compound; symmetry; method; remark; result
C7H9ClN4O4S; P-1; r2SCAN+rVV10; -; "mean Bader effective charge QB of C 0.36 e; mean Bader effective charge QB of H 0.30 e; mean Bader effective charge QB of O -1.05 e; mean Bader effective charge QB of N -1.05 e; mean Bader effective charge QB of S -0.05 e; mean Bader effective charge QB of Cl 3.30 e"
Na2Au2Si; C2/c; r²SCAN; -; ρλ along the worst axis 40.8 ×10⁻¹⁶ Ω m²
MgFePd2; P4/mmm; r²SCAN; -; "EFG tensor eigenvalue Vzz for Mg -0.55 ×10²¹ V/m²; electric field gradient asymmetry η at the magnesium nucleus 0.00; magnitude of e²qQ/h at the Mg site 2.65 MHz; Mg NQR frequency ν_NQR (highest line) 0.795 MHz; EFG tensor eigenvalue Vzz for Fe -1.72 ×10²¹ V/m²; electric field gradient asymmetry η at the iron nucleus 0.00"
Y4NSe2S; P2/m; r²SCAN; metallic, and in good metals electrons carry most of the heat; "ratio of bulk to shear moduli (K/G) 1.53; P-wave velocity VP 5.72 km s⁻¹; transverse speed of sound 3.38 km s⁻¹; Debye sound velocity vD 3.75 km s⁻¹; Debye temperature (ΘD) 405 K; amorphous limit of the lattice thermal conductivity 0.92 W/(m K)"
TiFePd4; Cmmm; r²SCAN; -; volume per atom 14.6 A^3/atom
Ba6PtO5; C2/m; r²SCAN; -; volume per atom 23.1 A^3/atom
Rb4Ac3InO8; R-3m; r2SCAN shifted to the HSE06 gap; -; "long-wavelength refractive index 1.87; high-frequency dielectric constant 3.51; index of refraction n for 589 nm light 1.92; zero-frequency electronic birefringence Δn(0) 0.075; Δn at 589 nm 0.088; Abbe number Vd 24"
KGe2V3O9; P63/mmc; r2SCAN+U; -; bulk modulus B 105 GPa
Ni2ZnGa; Fm-3m; r²SCAN; -; "plasma energy 7.02 eV; rms Fermi velocity ⟨v_F²⟩^(1/2) 6.62 ×10⁵ m/s; product of electrical resistivity ρ and carrier mean free path λ 6.80 ×10⁻¹⁶ Ω m²"
Ca3Lu4O9; R3; r²SCAN; -; "elastic modulus c11 228 GPa; elastic modulus c12 106 GPa; elastic modulus c13 66.4 GPa; elastic modulus c33 267 GPa; elastic modulus c44 35.2 GPa; elastic modulus c14 4.3 GPa"
Y12Ni5Sn; Immm; r²SCAN; -; "Y 4d partial density of states at the Fermi level per eV per Y atom 0.90; Ni 3d partial density of states at the Fermi level per eV per Ni atom 0.38; Sn 5s partial density of states at the Fermi level per eV per Sn atom 0.012; Sn 5p partial density of states at the Fermi level per eV per Sn atom 0.34"
MnSn2S4; Cmmm; r²SCAN; -; "plasma energy 3.25 eV; rms Fermi velocity ⟨v_F²⟩^(1/2) 4.37 ×10⁵ m/s; product of electrical resistivity ρ and carrier mean free path λ 23.4 ×10⁻¹⁶ Ω m²; minimum unscreened plasma frequency 2.39 eV; highest plasma frequency ωp in any direction 3.99 eV; product of bulk resistivity and mean free path (ρ0λ) along the optimal axis 19.2 ×10⁻¹⁶ Ω m²"